Simulation summary

crystal & system & method & remark & result \\
\hline
low-cristobalite SiO$_{2}$(101) with 4.9 single silanol groups per square nanometre & reaction O-Sb(OEt)2* + H2S → O-Sb(OEt)(SH)* + EtOH (co-reactant's ligand exchange; following O-H* + Sb(OEt)3 → O-Sb(OEt)2* + EtOH; the grafted Sb is bonded to one O of the surface), 1.63 nm² simulation cell & transition-state theory on rev-vdW-DF2//r2SCAN+rVV10 & r2SCAN+rVV10 missed its lab check on barriers & log10 of the rate of crossing the barrier in s⁻¹ (from the gas at 1 Torr, per free site, 100 °C) 0.5; log10 of the rate of crossing the barrier in s⁻¹ (from the gas at 1 Torr, per free site, 200 °C) 0.7; log10 of the rate of crossing the barrier in s⁻¹ (from the gas at 1 Torr, per free site, 300 °C) 0.8; log10 of the rate of crossing the barrier in s⁻¹ (from the gas at 1 Torr, per free site, 400 °C) 1.0; log10 of the rate constant of crossing the barrier in s⁻¹ (from the adsorbed state, 100 °C) 6.1; log10 of the rate constant of crossing the barrier in s⁻¹ (from the adsorbed state, 200 °C) 7.2 \\
Si(111) surface with each topmost Si atom bonded to one Br atom & etch step (*Si)3SiBr + HF(g) → (*Si)2SiBrF + *SiH (HF breaking the Si-Si back bond), lateral cell size: 1.15 nm² & transition-state theory on RPBE//r2SCAN+rVV10 & r2SCAN+rVV10 missed its lab check on barriers; a higher saddle may lie on the way; other bonds change too & log10 of the rate of crossing the barrier in s⁻¹ (from the gas at 1 Torr, per free site, 25 °C) -45.6; log10 of the rate of crossing the barrier in s⁻¹ (from the gas at 1 Torr, per free site, 250 °C) -24.9; log10 of the rate of crossing the barrier in s⁻¹ (from the gas at 1 Torr, per free site, 600 °C) -13.8 \\
Ge(111) surface with each topmost Ge atom bonded to one H atom & etch step (*Ge)2Ge(OH)2 + HF(g) → (*Ge)GeF(OH)2 + *GeH (HF breaking the Ge-Ge back bond; once the site has reacted with 1 H2O), lateral cell size: 1.25 nm² & transition-state theory on RPBE//r2SCAN+rVV10 & r2SCAN+rVV10 missed its lab check on barriers; a higher saddle may lie on the way & log10 of the rate of crossing the barrier in s⁻¹ (from the gas at 1 Torr, per free site, 25 °C) -21.1; log10 of the rate of crossing the barrier in s⁻¹ (from the gas at 1 Torr, per free site, 250 °C) -11.0; log10 of the rate of crossing the barrier in s⁻¹ (from the gas at 1 Torr, per free site, 600 °C) -5.5; log10 of the rate constant of crossing the barrier in s⁻¹ (from the adsorbed state, 25 °C) -16.2; log10 of the rate constant of crossing the barrier in s⁻¹ (from the adsorbed state, 250 °C) -3.7; log10 of the rate constant of crossing the barrier in s⁻¹ (from the adsorbed state, 600 °C) 3.0 \\
β-Si3N4(10-10) with 4.5 NH2 and 4.5 NH per nm² & etch step (*N)2SiF2 + HCl(g) → (*N)SiClF2 + *NH (HCl breaking the Si-N back bond; once the site has reacted with 1 HF), 1.32 nm² cell & transition-state theory on RPBE//r2SCAN+rVV10 & r2SCAN+rVV10 missed its lab check on barriers; a higher saddle may lie on the way; the saddle covers only a later part of the step & log10 of the rate of crossing the barrier in s⁻¹ (from the gas at 1 Torr, per free site, 250 °C) -13.3; log10 of the rate of crossing the barrier in s⁻¹ (from the gas at 1 Torr, per free site, 600 °C) -7.1 \\
diamond(100)-2×1 with two H per surface dimer, one on each atom & etch step H(g) → H (on its neighbour C), with the surface's C-C parted (the first reaction of H• near the C-C back bond of (*C)2(*CH)CH), in-plane supercell area: 1.01 nm2 & transition-state theory on RPBE//r2SCAN+rVV10 & r2SCAN+rVV10 missed its lab check on barriers; another bond may react more easily; semilocal DFT tends to lower or remove radicals' barriers & log10 of the rate of crossing the barrier in s⁻¹ (from the gas at 1 Torr, per free site, 25 °C) -23.9; log10 of the rate of crossing the barrier in s⁻¹ (from the gas at 1 Torr, per free site, 250 °C) -11.7; log10 of the rate of crossing the barrier in s⁻¹ (from the gas at 1 Torr, per free site, 600 °C) -5.2 \\
clean InAs(110) surface & etch step *InCl + HCl(g) → *InCl-Cl + H (on 1 As), where Cl is shared with In (HCl splitting its H-Cl bond; once the site has reacted with 1 HCl), lateral cell size: 1.57 nm² & transition-state theory on HSE06-D3(BJ)//r2SCAN+rVV10 & not checked against measurements; a barrierless path may exist; the molecule first splits at other atoms & log10 of the rate of crossing the barrier in s⁻¹ (from the gas at 1 Torr, per free site, 600 °C) 4.2; log10 of the rate constant of crossing the barrier in s⁻¹ (from an intermediate, 25 °C) -1.7; log10 of the rate constant of crossing the barrier in s⁻¹ (from an intermediate, 250 °C) 4.3; log10 of the rate constant of crossing the barrier in s⁻¹ (from an intermediate, 600 °C) 7.5 \\